DFT results

We ran rev-vdW-DF2 on ordered Sn0.25Ge0.75Cl2 (P-6m2, No. 187) and found that its hole effective mass (harmonic mean over directions) is 2.305 m_0.

We ran PW91 on cubic perovskite lanthanum aluminum oxide (remark: doubtful) and found that its hole effective mass (harmonic mean over directions) is 0.914 m_0.

We ran DFT-PBEsol on Ga4SnSiO10 (Amm2, No. 38) and found that its hole effective mass (harmonic mean over directions) is 2.538 m_0, its VRH shear modulus G is 71.85 GPa and its Hill Young's modulus EH is 191.2 GPa.

When In2Ga3AsN4 (P1, No. 1) (+0.8% uniaxial strain parallel to [001]) is calculated with DFT (r2SCAN), the hole effective mass (harmonic mean over directions) is 0.183 m_0.

When Al2B2N3As (Pmm2, No. 25) (external pressure of 4 GPa) is calculated with rev-vdW-DF2 (remark: doubtful), the hole effective mass (harmonic mean over directions) is 1.086 m_0.

We ran r2SCAN+rVV10 on ordered GaP0.25As0.75 (Amm2, No. 38) ((001) biaxial strain, ε = +3%) and found that its hole effective mass (harmonic mean over directions) is 0.120 m_0, its strain energy Es is 15.11 meV atom⁻¹ and its average in-plane stress (σxx + σyy)/2 (tensile > 0) is 3.552 GPa.

We ran DFT-PBE on HfZrSiO6 (P3m1, No. 156) (remark: doubtful) and found that its hole effective mass (harmonic mean over directions) is 1.363 m_0.

We ran r2SCAN+rVV10 on α-quartz SiO2 (P3121) (-1.5% biaxial strain in the (0001) plane) (remark: doubtful) and found that its hole effective mass (harmonic mean over directions) is 3.382 m_0.

We ran DFT-PBE on SnSi6C7 (I-4m2, No. 119) (ε_biax = +2% in the (001) plane, all other strains zero) and found that its hole effective mass (harmonic mean over directions) is 0.616 m_0, its strain energy Es is 12.56 meV atom⁻¹ and its average in-plane stress (σxx + σyy)/2 (tensile > 0) is 8.694 GPa.

We ran r2SCAN+rVV10 on Sr2GeVO6 (P-3m1) and found that its hole effective mass (harmonic mean over directions) is 2.179 m_0 and its maximum site-projected spin moment is 0.786 Bohr magnetons.

When Sr2BiTaO6 (Pmm2) is calculated with rev-vdW-DF2 (remark: doubtful), the hole effective mass (harmonic mean over directions) is 1.161 m_0.

When hexagonal germanium oxide is calculated with DFT (r2SCAN) (remark: doubtful), the hole effective mass (harmonic mean over directions) is 4.227 m_0.

When KAlGeO4 (P31c, No. 159) is calculated with rSCAN (remark: doubtful), the hole effective mass (harmonic mean over directions) is 2.230 m_0.

When matlockite (PbFCl) (P4/nmm, No. 129) (ε_biax = +3% in the (001) plane, all other strains zero) is calculated with RPBE, the hole effective mass (harmonic mean over directions) is 1.513 m_0.

When SnCSi2O8 (C2, No. 5) is calculated with DFT (LDA), the hole effective mass (harmonic mean over directions) is 3.129 m_0.

We ran DFT (r2SCAN) on WO3 (tungstic oxide) (Pm-3m, No. 221) (-1% uniaxial strain parallel to [110]) and found that its hole effective mass (harmonic mean over directions) is 1.649 m_0, its strain energy Es is 1.123 meV atom⁻¹ and its uniaxial stress σ (positive in tension) is -2.426 GPa.